bare α-Al2O3(0001), surface O atom (bonded to 2 Al, and to Ge of the adsorbate; 0.1 Å above the adsorbate-free surface's top heavy atom) beside reacted GeCl4 (split into Cl3Ge (on Al and O) and Cl (on Al)), coverage 0.73 per nm² by r2SCAN+rVV10 (remark: other products may be lower) → shortest O–Al bond length 1.88 Å, longest O–Al bond 1.94 Å, O–Ge(ads) bond length 1.76 Å